Computed values

Compound & Space group & Case & Functional & Result \\
\hline
chalcopyrite zinc silicon arsenide & I-42d & - & DFT-r2SCAN & volume 21 Å³ per atom \\
β-Si3N4 & P63/m & C on Si's site next to Mg on Si's site & DFT-HSE06 & pair binding energy ((C(Si)–Mg(Si))⁰ from C(Si)⁰ + Mg(Si)⁰, energy cost of separating the pair) 2.75 eV; pair binding energy ((C(Si)–Mg(Si))⁻ from C(Si)⁰ + Mg(Si)⁻, energy cost of separating the pair) 1.24 eV; pair binding energy ((C(Si)–Mg(Si))²⁻ from C(Si)⁰ + Mg(Si)²⁻, energy cost of separating the pair) 0.46 eV \\